We ran r²SCAN on Na substituting for Sr in SrAuIn2Ge in I4mm (1 in 5) (remark: doubtful: it includes the strain energy of another functional's geometry) and found that its substitution energy is 1.48 eV.
We ran HSE on a neutral V_Pt center in Pt2PdF9 in P321, trigonal (periodic cell with 36 atoms) (remark: doubtful: the run may have ended in a false, metastable or unconverged electronic or spin state) and found that its density of states within about 0.4 eV of the Fermi level is 0.232 states/eV per atom.